First-principles data

Calculations on gaseous Ru(CH3C(O)CHC(CH2)O)(acac)(CO)2 (acac: acetylacetonate) with ωB97M-V//ωB97X-D3(BJ) yield a ground-state multiplicity of 2.
With r2SCAN-D4//ωB97X-D3(BJ), we obtain for e + AlI2 → I + AlI+ + 2e (dissociative ionization, gas phase) (remark: not checked against measurements) a thermochemical threshold at 0 K of 10.49 eV.